Calculated properties

| Crystal | System | Theory | Remark | Energy of the saddle point relative to the starting site, without zero-point energy [eV] |
|---|---|---|---|---|
| O migration toward the surface in the Al-terminated γ-TiAl(110) slab | indices of the four-atom cell, the most weakly bound atom of an adsorbed layer of 4.4 O atoms/nm² (3 per cell), with the others left on the surface, from its most stable site 2.15 to 5 Å deep to that up to 2.15 Å deep | r2SCAN+rVV10 on rescaled rev-vdW-DF2 geometries | not checked against measurements; the slab may have a lower magnetic state; the shallow and deep sites lie at nearly one depth; not the effective barrier, as the route passes a lower minimum that would trap the atom | 0.97 |
| inward O diffusion at Al-terminated θ-CuAl$_{2}$(001) | 4 O adatoms per cell (5.5 per nm²), the least tightly bound one going from its lowest-energy absorbed state up to 2.15 Å deep to the lowest-energy one 2.15–5 Å deep, the rest staying on the surface | BEEF-vdW on rescaled rev-vdW-DF2 geometries | not checked against measurements; not the effective barrier, as the route passes a lower minimum that would trap the atom | 1.48 |
| inward diffusion of O at the Ru/Si-terminated CsCl-type RuSi(110) surface | the most weakly bound atom of an adsorbed layer of 9.6 O atoms/nm² (7 per cell), with the others left on the surface, from its most stable site on the surface to that up to 2.15 Å deep | r2SCAN+rVV10 on rescaled rev-vdW-DF2 geometries | not checked against measurements; the layer reconstructs the surface, and other reconstructions may be lower; metastable, as a structure with another adatom moved lies lower; a whole plane shifted sideways, so it may depend on the slab's size; the saddle leads to a state with another adatom moved; not the effective barrier, as the route passes a lower minimum that would trap the atom | 1.30 |
| inward H diffusion at Ru(10-11) | 10 H adatoms per cell (15.1 per nm²), the least tightly bound one going from its lowest-energy absorbed state up to 2.15 Å deep to the lowest-energy one 2.15–4.3 Å deep, the rest staying on the surface | RPBE on rescaled rev-vdW-DF2 geometries | not checked against measurements; not the effective barrier, as the route passes a lower minimum that would trap the atom | 0.47 |
| S out-diffusion at the W(100) surface | 1.2 S nm⁻², emergence from the most stable subsurface site (2.15–4.3 Å deep) to the most stable surface site | RPBE on rescaled rev-vdW-DF2 geometries | not checked against measurements; a host atom moved far off its site; the saddle leads to a state with a displaced host atom; not the effective barrier, as the route passes a lower minimum that would trap the atom | 0.46 |